At the DFT-r2SCAN level, H9N3O4S2 (#1) shows a calculated minimum direct energy gap of 5.14 eV.